Y₄Se₃STe₂ (C2, No. 5) by r²SCAN -> enthalpy of formation -2.1 eV per atom